1. rhenium hexafluoride (R-3m): r²SCAN+rVV10 D_calc 4.03 g/cm^3, E_compound − E_competing phases 42 meV per atom, cohesive energy of the solid 4.22 eV/atom; vs experiment: ReF6 (cubic, Im-3m): density 4.06 g/cm³
2. hexagonal rubidium antimonide: DFT-PBE enthalpy of formation -0.4 eV/atom
3. Sr2YNbO6 (I4mm): DFT (r2SCAN) net magnetization 0.0 Bohr magnetons per atom
4. Hf2ZnC (Cmcm): DFT (r2SCAN) net magnetization 0.0 Bohr magnetons per atom
5. Na2Te (Fm-3m): DFT-PBEsol temperature derivative of the energy gap near 300 K at constant lattice parameters -0.641 meV/K, optical dielectric constant ε∞ (PBEsol) 4.5, static dielectric permittivity εs from the PBEsol functional 7.9, ⟨ħω⟩ of the polar modes (PBEsol) 22 meV
6. WTeSe (P6₃mc): r²SCAN+rVV10 D_calc 9.40 g/cm^3, E_compound − E_competing phases 44 meV per atom, cohesive energy of the solid 4.85 eV/atom
7. rubidium sodium lanthanum phosphide Rb₂NaLaP₂ (Ibam): DFT (r2SCAN) theoretical band gap 1.5 eV
8. Bi₂Ge₂PoTe₄ (R3m): r²SCAN+D4, harmonic lowest zone-center optical phonon frequency from r2SCAN (imaginary modes shown as negative) 23 1/cm, highest Γ-point phonon frequency without LO-TO splitting (r2SCAN) 176 1/cm, ω_min at cell-doubling q-points (r2SCAN, negative if imaginary) 10 1/cm, phonon ω_min (r2SCAN, negative if imaginary, else 0) 0 1/cm, highest frequency in the r²SCAN phonon dispersion 176 1/cm, mode-averaged phonon frequency ω_avg from the r2SCAN meta-GGA 84 1/cm
9. Y₃CuGeSe₇ (P6₃): hybrid DFT (HSE06) theoretical band gap 2.1 eV
10. Cr3SeCl7 (P3m1): r²SCAN+rVV10 (remark: the magnetic order is undecided) net magnetization 0.8 Bohr magnetons per atom
11. Mo₃Se₂I₂ (P1), no spin: DFT (r2SCAN) D_calc 6.62 g/cm^3, cohesive energy of the solid 4.00 eV/atom
12. MnTi₆TeO₁₆ (Pmmm): r²SCAN+U mean atomic volume 11 Å³/atom
13. Ti₆AgAu intermetallic (Pm-3): DFT (r2SCAN) mean atomic volume 17 Å³/atom
14. hafnium osmium boride HfOsB (Pnma): DFT (r2SCAN) net magnetization 0.0 Bohr magnetons per atom
15. Y₂MgNi₂ intermetallic (P4/mbm): DFT-PBE mean atomic volume 20 Å³/atom
16. lithium iron germanide LiFe₆Ge₆ (P6/mmm): DFT (r2SCAN) enthalpy of formation -0.1 eV/atom
17. barium uranate(IV) (Pm-3m): hybrid DFT (HSE06) theoretical band gap 1.6 eV
18. MnNi₂Pd intermetallic (P4/mmm): DFT (r2SCAN) mean atomic volume 12 Å³/atom
19. strontium gadolinium osmium oxide Sr₂GdOsO₆ (C2/m): DFT (r2SCAN) enthalpy of formation -2.7 eV/atom
20. NaAuTe2O8 (C2/m): DFT (r2SCAN) enthalpy of formation -0.9 eV/atom
21. MnP-type vanadium monosulfide: DFT-PBE theoretical band gap 0.0 eV
22. manganese chromium iodide Mn₂CrI₆ (C2/m): r²SCAN+rVV10 enthalpy of formation -0.7 eV/atom
23. Ca₃MnAsF₅ (P4/nmm): r²SCAN+U maximum local magnetic moment 4.09 Bohr magnetons, magnetization 0.00 T, energy advantage of parallel spin alignment over the best alternative arrangement -415 meV per magnetic atom
24. Hg₂GeTe₄ (I-42m): DFT-PBE enthalpy of formation 0.0 eV/atom